First-principles data

r²SCAN+D3(BJ)-ATM gives a 2D sheet of sodium hexachloroniobate (+1.5% biaxial strain in its plane) an E_vac − E_CBM of 5.40 eV.
revTPSS predicts that a sheet of YCl3 has an E_vac − E_CBM of 3.19 eV.
PBE gives a 2D sheet of MoSeTe (remark: doubtful) an E_vac − E_CBM of 4.23 eV.
HSE06@PBE predicts that a 2D sheet of GeSb2Se2Te2 (+2% uniaxial strain in its plane, at right angles to a shortest lattice vector) (remark: doubtful) has an E_vac − E_CBM of 3.99 eV.
HSE03 predicts that a 2D sheet of ordered Sn0.5Ge0.5Se0.25Te0.75 (remark: doubtful: the step to a band edge, which was taken from another method's bands, may not hold here) has an E_vac − E_CBM of 3.57 eV.
HSE06@PBE predicts that a 2D sheet of ordered MoS1.5Se0.5 (-0.5% biaxial strain in its plane) (remark: doubtful) has an E_vac − E_CBM of 3.35 eV.
r²SCAN gives a 2D sheet of BiSbSe3 (remark: doubtful) an E_vac − E_CBM of 5.02 eV.
HSE06@PBE predicts that a 2D sheet of ordered Hf0.5Zr0.5Se2 (+0.8% biaxial strain in its plane) has an E_vac − E_CBM of 4.64 eV.
PBEsol gives a 2D sheet of BiSb3Se6 (remark: doubtful: the cells may differ in a second way, such as a distortion that only some of them made, so their differences needn't come from the stated change) an E_vac − E_CBM of 4.07 eV.
LDA gives a sheet of GeSe an E_vac − E_CBM of 3.59 eV.
PBEsol gives a 2D sheet of Sb2STe2 (+0.75% biaxial strain in its plane) (remark: doubtful) an E_vac − E_CBM of 4.13 eV.
r²SCAN predicts that a sheet of CrCl3 has an E_vac − E_CBM of 4.92 eV.
PBE gives a 2D sheet of ordered InSe0.5S0.5 (remark: doubtful) an E_vac − E_CBM of 4.70 eV.
revPBE gives a sheet of MoSSe (remark: doubtful) an E_vac − E_CBM of 3.70 eV.
PBE gives a 2D sheet of lead dibromide an E_vac − E_CBM of 4.29 eV.
HSE06@PBE predicts that a 2D sheet of WMo2S6 (+1.6% biaxial strain in its plane) has an E_vac − E_CBM of 3.87 eV.
PBE+rVV10L predicts that a 2D sheet of CdGeI6 (+0.8% biaxial strain in its plane) has an E_vac − E_CBM of 5.61 eV.
HSE06 predicts that a 2D sheet of NaSbBr4 has an E_vac − E_CBM of 4.51 eV.
HSE06@PBE predicts that a 2D sheet of ordered WS0.5Se1.5 (+1% uniaxial strain in its plane, at right angles to a shortest lattice vector) (remark: doubtful) has an E_vac − E_CBM of 3.25 eV.
PBE predicts that a 2D sheet of Sb2SeS2 has an E_vac − E_CBM of 3.68 eV.
PBE+SOC predicts that a sheet of BiInSe3 (-1.6% biaxial strain in its plane) (remark: doubtful) has an E_vac − E_CBM of 5.18 eV.
r²SCAN predicts that a 2D sheet of ordered Hf0.5Ti0.5SSe has an E_vac − E_CBM of 5.51 eV.
PBEsol predicts that a 2D sheet of GeSb2SeTe3 (remark: doubtful) has an E_vac − E_CBM of 4.17 eV.
PW91 predicts that a sheet of HfTiSe4 (+2.25% biaxial strain in its plane) has an E_vac − E_CBM of 5.42 eV.